Calculated properties

Task: estimate the r2SCAN+rVV10 result for Co-doped tetragonal (P42/nmc) Hf0.5Zr0.5O2 with Co on 9.38% of cation sites and compensating vacancies on 4.69% of O sites (fully relaxed, single Zr15Hf14Co3O61 SQS) (remark: the tetragonal cell is distorted, and is tetragonal only on average).
Answer: density 7.896 g/cc and effective frequency of the polar lattice vibrations 248 cm-1

Q: What does r2SCAN+rVV10 give for wurtzite Al0.75Sc0.25N carrying Hf on the cation sublattice at 2.08% site occupancy and C on the anion sublattice at 2.08% site occupancy (fully relaxed, single Al35Sc12HfCN47 SQS)?
A: The density is 3.563 g/cc, the effective polar phonon frequency for E ⊥ c is 625 cm-1 and the effective polar phonon frequency along c is 501 cm-1.

Q: What does DFT (PBEsol) give for anti-site disordering in Si1 Zr1 (#63) (long-range atomic order 0.75, ordered limit 1, random limit 0) (remark: the lattice partly rebuilt itself on relaxing; a cell changed shape, which a film might not allow)?
A: The density is 5.54 g/cc and the relative volume difference from the pristine crystal with the same number of sites (uncertain by 0.5 percentage points or more) is 3.6 %.

Task: estimate the r2SCAN+rVV10 result for wurtzite GaN containing 16.7 at.% yttrium relative to total cations ((0001) film, -2% biaxial strain, one Ga40Y8N48 SQS).
Answer: density 6.036 g/cc, effective polar phonon frequency for E ⊥ c 534 cm-1 and effective polar phonon frequency along c 491 cm-1

Q: What does DFT (PBEsol) give for randomly placed Si atoms on Ru sites in Ru2Si (Pnma) (6.2 per 100 lattice sites, or 9% of the Ru sites)?
A: The density is 9.27 g/cc and the relative volume difference from the pristine crystal with the same number of sites (uncertain by 0.5 percentage points or more) is 0.5 %.

Q: What does r2SCAN+rVV10 give for Gd,Ce-codoped m-HfO2 (P21/c), 12.5% Gd and 6.25% Ce per cation site, compensating V_O on 3.12% of O sites (fully relaxed, single Hf26Gd4Ce2O62 SQS)?
A: The density is 9.482 g/cc and the effective frequency of the polar lattice vibrations is 319 cm-1.

Q: What does r2SCAN+rVV10 give for Mg-doped tetragonal (P42/nmc) ZrO2 with Mg on 3.12% of cation sites and compensating vacancies on 1.56% of O sites (film constrained in plane to the (111) net of the polar phase, biaxially strained by +2%, own lowest-energy orientation, alloy modeled by one Zr31MgO63 SQS) (remark: the tetragonal cell is distorted, and is tetragonal only on average)?
A: The density is 5.865 g/cc and the effective frequency of the polar lattice vibrations is 229 cm-1.

Q: What does r2SCAN+rVV10 give for Si-doped polar orthorhombic ZrO2 (Pca2₁) with Si on 6.25% of cation sites ((001) film, -1% biaxial strain, one Zr30Si2O64 SQS)?
A: The density is 5.926 g/cc and the effective frequency of the polar lattice vibrations is 299 cm-1.

Task: estimate the r2SCAN+rVV10 result for Ti-doped t-ZrO2 (P42/nmc, 6.25% Ti on cation sites) (film constrained in plane to the (001) net of the polar phase, biaxially strained by -1%, own lowest-energy orientation, alloy modeled by one Zr30Ti2O64 SQS).
Answer: density 6.041 g/cc and effective frequency of the polar lattice vibrations 218 cm-1

Task: estimate the r2SCAN+rVV10 result for Ce-doped t-ZrO2 (P42/nmc, 12.5% Ce on cation sites) (fully relaxed, single Zr28Ce4O64 SQS).
Answer: density 6.249 g/cc and effective frequency of the polar lattice vibrations 215 cm-1

Q: What does r2SCAN+rVV10 give for HfO2 (polar orthorhombic Pca2₁) doped with Sc on 6.25% of the cation sublattice and charge-balanced by vacancies on 1.56% of O sites ((001) film, +1% biaxial strain, one Hf30Sc2O63 SQS)?
A: The density is 9.965 g/cc and the effective frequency of the polar lattice vibrations is 300 cm-1.

Q: What does r2SCAN+rVV10 give for Ba-doped tetragonal (P42/nmc) Hf0.25Zr0.75O2 with Ba on 6.25% of cation sites and compensating vacancies on 3.12% of O sites (fully relaxed, single Zr23Hf7Ba2O62 SQS) (remark: the tetragonal cell is distorted, and is tetragonal only on average)?
A: The density is 6.996 g/cc and the effective frequency of the polar lattice vibrations is 236 cm-1.

Task: estimate the DFT (PBEsol) result for random substitution of iridium by silicon in Ir1 Si1 (#62) (Ir-site fraction 24%, overall site fraction 12.0/100) (remark: a cell changed shape, which a film might not allow).
Answer: density 10.3 g/cc and relative volume difference from the pristine crystal with the same number of sites (uncertain by 0.5 percentage points or more) 3.4 %

Task: estimate the DFT (PBEsol) result for randomly placed Nb vacancies in Al3Nb (I4/mmm) (D022 structure, 12.0 per 100 lattice sites, or 48% of the Nb sites) (remark: a cell changed shape, which a film might not allow).
Answer: density 3.52 g/cc and relative volume difference from the pristine crystal with the same number of sites (uncertain by 0.5 percentage points or more) -2.6 %

Q: What does DFT (PBEsol) give for C atoms randomly occupying interstitial sites in Ni1 Si1 (#62) (3.1 per 100 host lattice sites, initially placed at the site picked by a machine-learned interatomic potential) (remark: the interstitials may not be on their most stable site; many defects may have changed form on relaxing)?
A: The density is 6.02 g/cc and the relative volume difference from the pristine crystal with the same number of sites (uncertain by 0.5 percentage points or more) is 2.0 %.

Q: What does r2SCAN+rVV10 give for O-deficient Al-doped monoclinic Hf0.5Zr0.5O2 (P21/c), 6.25% of cations replaced by Al, 1.56% of O sites vacant to balance the dopant and 3.12% more vacant and uncompensated (fully relaxed, single Hf15Zr15Al2O61 SQS)?
A: The density is 7.713 g/cc and the effective frequency of the polar lattice vibrations is 351 cm-1.

Q: What does r2SCAN+rVV10 give for polar orthorhombic (Pca21) ZrO2 with La on 12.5% of the cation sites and compensating vacancies on 3.12% of the O sites (stress-free, one quasi-random Zr28La4O62 cell) (remark: the polar phase is strongly distorted)?
A: The density is 6.045 g/cc and the effective frequency of the polar lattice vibrations is 264 cm-1.

Q: What does r2SCAN+rVV10 give for polar orthorhombic (Pca21) HfO2 with uncompensated vacancies on 1.56% of the O sites ((111) film at +2% biaxial strain, Hf32O63 cell)?
A: The density is 10.314 g/cc and the effective frequency of the polar lattice vibrations is 291 cm-1.

Q: What does r2SCAN+rVV10 give for Al/Nb co-substituted Pca2₁ ZrO2 (Al on 12.5% of cation sites, Nb on 12.5% of cation sites) (fully relaxed, single Zr24Al4Nb4O64 SQS)?
A: The density is 5.756 g/cc and the effective frequency of the polar lattice vibrations is 291 cm-1.

Task: estimate the r2SCAN+rVV10 result for monoclinic (P21/c) Hf0.5Zr0.5O2 with Ga on 12.5% of the cation sites and compensating vacancies on 3.12% of the O sites (stress-free, one quasi-random Hf14Zr14Ga4O62 cell).
Answer: density 7.643 g/cc and effective frequency of the polar lattice vibrations 344 cm-1

Task: estimate the r2SCAN+rVV10 result for wurtzite AlN with Er on 50% of the cation sites (stress-free, one quasi-random Al24Er24N48 cell).
Answer: density 6.841 g/cc, effective polar phonon frequency for E ⊥ c 507 cm-1 and effective polar phonon frequency along c 406 cm-1

Q: What does r2SCAN+rVV10 give for Ca-doped t-ZrO2 (P42/nmc) with 3.12% cation substitution, 1.56% charge-compensating and 3.12% uncompensated O vacancies per O site (fully relaxed, single Zr31CaO61 SQS)?
A: The density is 5.953 g/cc and the effective frequency of the polar lattice vibrations is 216 cm-1.

Q: What does r2SCAN+rVV10 give for wurtzite Al0.67Sc0.33N with 2.08% of the anions replaced by As (fully relaxed, single Al32Sc16N47As SQS)?
A: The density is 3.430 g/cc, the effective polar phonon frequency for E ⊥ c is 601 cm-1 and the effective polar phonon frequency along c is 482 cm-1.

Q: What does DFT (PBEsol) give for N atoms randomly occupying interstitial sites in Ta (#229) (3.0 for every 100 atomic sites of the perfect crystal)?
A: The density is 17.0 g/cc and the relative volume difference from the pristine crystal with the same number of sites (uncertain by 0.5 percentage points or more) is 1.1 %.

Task: estimate the r2SCAN+rVV10 result for monoclinic (P21/c) ZrO2 with Ba on 3.12% of the cation sites and compensating vacancies on 1.56% of the O sites (clamped to the polar phase's (001) plane at -3% biaxial strain, in its own lowest orientation, one quasi-random Zr31BaO63 cell).
Answer: density 6.097 g/cc and effective frequency of the polar lattice vibrations 365 cm-1

Q: What does r2SCAN meta-GGA give for amorphous Al60Ti40 (without spin) (remark: not checked against measurements; a learned potential made the glass)?
A: The density is 3.57 g/cc and the density of states at the Fermi level is 0.66 states/(eV atom).

Task: estimate the r2SCAN+rVV10 result for wz-GaN:Sr,Sn with 12.5% Sr and 12.5% Sn as percentages of all cation sites (fully relaxed, single Ga36Sr6Sn6N48 SQS).
Answer: density 5.996 g/cc

Q: What does r2SCAN+rVV10 give for polar orthorhombic (Pca21) HfO2 with Zr on 25% of the cation sites, with the dopants filling adjacent cation planes in turn, normal to the polar phase's b axis (stress-free, Hf24Zr8O64 cell)?
A: The density is 9.410 g/cc and the effective frequency of the polar lattice vibrations is 311 cm-1.

Task: estimate the rev-vdW-DF2 result for solid In(C5H15N2Si)3 (C5H15N2Si has SMILES CN(C)[N-][Si](C)(C)C) (molecular solid, P-1, 4 f.u. per primitive cell).
Answer: density 1.266 g/cc

Task: estimate the r2SCAN+rVV10 result for wurtzite AlN containing 33.3 at.% lutetium relative to total cations ((0001) film, -3% biaxial strain, one Al32Lu16N48 SQS).
Answer: density 6.368 g/cc, effective polar phonon frequency for E ⊥ c 604 cm-1 and effective polar phonon frequency along c 536 cm-1

Task: estimate the r2SCAN+rVV10 result for Si-doped t-ZrO2 (P42/nmc, 3.12% Si on cation sites) (fully relaxed, single Zr31SiO64 SQS).
Answer: density 6.026 g/cc and effective frequency of the polar lattice vibrations 228 cm-1

Q: What does r2SCAN+rVV10 give for Pca2₁ HfO2 ((011) epitaxial film, in-plane biaxial strain +3%)?
A: The density is 10.171 g/cc and the effective frequency of the polar lattice vibrations is 274 cm-1.